TaVPd10 [C2/m], on the lattice of HfTaPd10 by PET-OMat-S (machine-learned potential) -> lowest ω_opt(Γ) (< 0 if imaginary) 62.16 cm-1
B2Al3N3P2 [R3m, No. 160] by r2SCAN meta-GGA -> E_f -0.58 eV atom⁻¹